Simulation summary

| crystal | case | theory | remark | intrinsic-atomic-orbital (IAO) charge of N (ground state) [e] |
|---|---|---|---|---|
| Si3N4 on polar Al0.25Ga0.75N surfaces | N atom (bonded to 2 Si at 1.70 to 1.72 Å and 1 Al at 1.85 Å; 1.0 Å into the amorphous Si3N4 from the interface at the metal face (0001) of Al0.25Ga0.75N) in a stack | hybrid DFT (HSE06) | one small model of the interface | -1.13 |